First-principles data

La6Nd4Ir23 (C2/m), slab: large by RPBE (remark: −0.66 eV and −1.03 eV on other faces) => ΔE_N (RPBE) -0.99 eV
Ba5Sn3O(100) slab (I4/mcm, tetragonal) by RPBE (remark: relaxed again to a volume 8% larger than its try's) => ΔE_N (RPBE) 0.38 eV
Ca2NiCu2(010) slab (Cmcm, orthorhombic) by RPBE => ΔE_N (RPBE) -0.57 eV
BaCuGa(110) slab (P213, cubic) by RPBE => ΔE_N (RPBE) -0.06 eV, ΔE_N2* (RPBE) -0.09 eV, RPBE-calculated ΔE_ads(N) − ΔE_ads(N2) 0.03 eV
Sc2CO(100) slab (Fd-3m, cubic) by RPBE => ΔE_N (RPBE) -0.18 eV
Ba4GeO3(103) slab (P21/m, monoclinic) by RPBE => ΔE_N (RPBE) -0.34 eV
TiNi12Zn3(111) slab (Im-3m, cubic) by RPBE => ΔE_N (RPBE) -0.36 eV
Sc4TiGe3(0001) slab (P-31m, trigonal) by RPBE => ΔE_N (RPBE) -2.22 eV
Al4BiSb3(100) slab (P-43m, cubic) by RPBE => ΔE_N (RPBE) 0.13 eV
Mo2Co3Si (P63/mmc, hexagonal) by RPBE => ΔE_N (RPBE) -1.42 eV
BiSc4Te3(100) slab (I4/mmm, tetragonal) by RPBE => ΔE_N (RPBE) -0.13 eV
LaCo2As2(103) slab (I4/mmm, tetragonal) by RPBE => ΔE_N (RPBE) 0.56 eV